Simulation summary

MoZrSe$_4$ (C2/m) by r2SCAN+rVV10 -> density 5.887 g/cm³, mean distance to the nearest neighbour 2.608 Å, lattice constant a 13.71 Å, lattice constant b 3.725 Å, lattice constant c 6.226 Å, β of the conventional cell 116.8 °
Pb3Sn2SeTe4 (R-3m), +1.6% biaxial strain in the (11-20) plane by hybrid DFT (HSE06) (remark: without LO-TO splitting) -> highest zone-center phonon 135 cm⁻¹
Cr$_3$Ta$_4$ (P6/mmm) by DFT (r2SCAN) -> density of states within about 0.2 eV of the Fermi level 0.700 states/eV per atom
H$_4$PF (P-43m) by DFT (PBEsol) -> highest zone-centre vibration of the computed cell 2179 cm⁻¹
AgAuBaF6 (C2) by DFT (PBEsol) -> lowest optical phonon at the zone centre (negative if imaginary) 48.86 cm⁻¹
TiAuZnSn (Pmmm) by vdW-DF (remark: without LO-TO splitting) -> highest zone-center phonon 231 cm⁻¹
InZr$_2$N (R-3m) by DFT (PBEsol) -> phonon-limited resistivity at 300 K 28 μΩ cm
CdFrCl$_3$ (Pm-3m), applied [110]–[001] shear of +2.25% by DFT (r2SCAN) -> lowest optical phonon at the zone centre (negative if imaginary) 48.42 cm⁻¹, mean electronic relative permittivity 3.281, long-wavelength refractive index (mean over directions) 1.811
GaMg$_3$C (Pm-3m) by vdW-DF2 -> formation energy 0.0 eV per atom
CoSF (P3m1) by hybrid DFT (HSE06) (remark: doubtful: it includes the strain energy of another functional's geometry) -> formation energy -1.2 eV per atom
Zn$_3$Mg$_2$SSe$_4$ (Cm) by DFT (PBEsol) -> elastic Debye temperature 267.9 K
SnPbSeS (Pmm2) by DFT (r2SCAN) -> volume 27 Å³ per atom
CaRbSbCl$_6$ (P312) by hybrid DFT (HSE06) -> calculated smallest direct gap 4.452 eV
Lu2GaTe (R-3m) by WC -> volume 25 Å³ per atom
NiAu3In8 (Pm-3m) by DFT-LDA -> formation energy -0.2 eV per atom
In$_5$B$_2$AsSb$_6$ (R3m) by DFT (PBEsol) -> volume 29 Å³ per atom
ZrLiNO (Pmmn) by DFT (r2SCAN) -> electron effective mass 0.72 electron masses
ZrHf$_2$GeO$_8$ (I-4) by hybrid DFT (HSE06) -> volume 11 Å³ per atom
SrClBr (R-3m), +1% biaxial strain parallel to (11-20) by DFT (r2SCAN) -> energy relative to the unstrained cell 0.840 meV/atom, mean in-plane stress, positive in tension 0.423 GPa
In$_2$YLa$_3$Se$_3$S$_3$ (Cm) by r2SCAN+SOC -> formation energy -1.8 eV per atom
Hg$_2$ZnSeTe$_2$ (P3m1) by PET-OMat-S (machine-learned potential) -> lowest optical phonon at the zone centre (negative if imaginary) 20.28 cm⁻¹, mean lattice thermal conductivity at 300 K 1.163 W/(m K), lattice thermal conductivity across the c axis at 300 K 1.250 W/(m K), lattice thermal conductivity along the c axis at 300 K 0.989 W/(m K), mean lattice thermal conductivity at 300 K with a single isotope of each element 1.168 W/(m K)
YP$_5$ (P2$_1$/m), +1.6% axial strain along [010] at fixed cross-section by DFT (r2SCAN) -> energy relative to the unstrained cell 2.838 meV/atom, uniaxial stress, positive in tension 2.749 GPa
Rb2CuAuC4 (Pmmm) by r2SCAN+D4 -> calculated smallest direct gap 2.071 eV
Ti$_5$TaC$_3$ (P31m) by TPSS -> density of states within about 0.2 eV of the Fermi level 0.910 states/eV per atom